Calculated properties

Q: What does PW6B95-D3(BJ)//ωB97X-D3(BJ) give for gaseous Ru(OH)2F3?
A: The energy of the quartet relative to the doublet is 21.5 kJ/mol.